Simulation summary

Crystal & Space group & Case & Theory & Result \\
\hline
As3 La4 & #220 & - & r²SCAN+rVV10 & mean Bader charge (La) 1.34 e; mean Bader charge (As) -1.79 e \\
Ir1 La1 O6 Sr2 & #148 & 193Ir Mössbauer resonance & r²SCAN & isomer shift against Ir metal (Ir) -0.01 mm/s \\